DFT results

r2SCAN+rVV10 run on orthorhombic Ba(NH3)2(BH4)2 (Pnc2) finished: average QTAIM charge of Ba = 1.62 e, average QTAIM charge of B = 1.77 e, average QTAIM charge of N = -1.19 e, average QTAIM charge of H = -0.20 e
r2SCAN+rVV10 run on monoclinic NiFeSe4 (C2/m) finished: heat of formation = -0.29 eV/atom
r2SCAN+rVV10 run on monoclinic Tl3PrNd2Se6 (C2/m) finished: shortest Nd–Se bond length = 2.96 Å, shortest Pr–Se bond length = 2.98 Å, shortest Tl–Se bond length = 3.30 Å
r²SCAN run on monoclinic Y3CoGa (C2/m) finished: normalized volume derivative of the magnetic moment, (V/M)(dM/dV) = 3.19, incompressibility K = 52.4 GPa
r²SCAN run on monoclinic Ba2AgAu (P2_1/m) finished: hyperbolic window width = 0.00 eV, mean imaginary dielectric constant ε₂ due to interband transitions at wavelengths of 800 to 2500 nm = 29
r²SCAN run on tetragonal Ti3MoMn4 (P4/mmm) finished: mean Bader atomic volume of titanium = 10.0 Å^3, mean Bader atomic volume of molybdenum = 15.0 Å^3, mean Bader atomic volume of manganese = 15.3 Å^3
r²SCAN run on monoclinic La2Y3Ge4 (P2_1/c) finished: 4s orbital population per Ge atom (occupied states) = 1.4, centre of gravity of the occupied Ge 4s states with respect to the Fermi energy = -7.98 eV, 4p orbital population per Ge atom (occupied states) = 3.1, centre of gravity of the occupied Ge 4p states with respect to the Fermi energy = -1.82 eV
r2SCAN+rVV10 run on triclinic C12H15N5O5 (P-1) finished: 2p orbital population per C atom (occupied states) = 2.6, normalized first moment of the occupied C 2p projected density of states about the VBM = -5.63 eV, 1s orbital population per H atom (occupied states) = 0.6, normalized first moment of the occupied H 1s projected density of states about the VBM = -5.97 eV, 2p orbital population per O atom (occupied states) = 4.5, normalized first moment of the occupied O 2p projected density of states about the VBM = -3.91 eV